Formula, Case, Theory, Remark, Interaction energy (1.8 Å apart) [eV], Interaction energy (2 Å apart) [eV], Interaction energy (2.2 Å apart) [eV]
free pair of neutral aluminum and germanium atoms, "state: lowest found, energy reference: free atoms", scalar-relativistic r²SCAN, not checked against measurements, 0.745, -1.319, -2.343